{"compound": "an O vacancy with added N near the interface of Al2O3 on 4H-SiC(0001)", "system": "0.8 Å into the amorphous Al2O3 from interface 1, the Si face, (0001), of 4H-SiC against Al2O3", "method": "r2SCAN meta-GGA", "remark": "one site in one model; includes a wider rearrangement of the stack; not checked against measurements", "binding energy of N relative to a free N atom (positive if bound), charge state 0 before and after binding [eV]": 5.90, "binding energy relative to an isolated N atom with the Fermi level at midgap of 4H-SiC (positive = bound) [eV]": 6.63, "N binding energy relative to the gas-phase atom (positive when bound, electron chemical potential at the 4H-SiC CBM) [eV]": 7.93}
{"compound": "wurtzite aluminium nitride", "system": "K on the Al site (KAl), charge -1, spin 1/2, about Cs symmetry, nucleus: N with 3 Al at 1.88 to 1.91 Å and 1 K at 2.29 Å, with the most spin", "method": "DD-PBE0 on HSE06 geometries", "¹⁴N isotropic hyperfine coupling constant [MHz]": 23.8, "axial part b of the ¹⁴N hyperfine interaction (A∥ = a_iso + 2b) [MHz]": 37.9, "e²Qq/h (¹⁴N) [MHz]": 5.08, "∫(ρ↑ − ρ↓) dV over the atom's Voronoi cell [electrons]": 0.790}
{"compound": "Rh in place of one Ta atom 2.2 Å below the Ta(110) surface", "method": "r2SCAN+rVV10 on rescaled rev-vdW-DF2 geometries", "remark": "the same calculation in rev-vdW-DF2 missed its lab check on pure metals", "Rh-for-Ta substitution energy vs. solid rhodium and tantalum [eV]": -0.97, "ΔE_seg (this site minus the equivalent site at 4.6 Å depth) [eV]": 0.46}
{"compound": "bare amorphous InGaZnO₄", "system": "one impact of a neutral 5 eV F atom, incident along the normal, aimed at a point 0.1 Å from the highest In atom, on a line that passes 1.69 Å from O at the top and 0.10 Å from In 1.2 Å below the top, slab at 0 K, depths below the host's highest atom, negative above it", "method": "r2SCAN molecular dynamics", "remark": "the total energy wasn't well conserved; one trajectory, not a mean; a learned potential made the glass", "projectile KE after 1.2 fs [eV]": 5.23, "projectile KE after 9.8 fs [eV]": 5.47, "projectile KE after 18.1 fs [eV]": 5.84, "projectile KE after 26.3 fs [eV]": 4.28, "projectile KE after 31.4 fs [eV]": 0.39, "projectile KE after 42.1 fs [eV]": 2.69}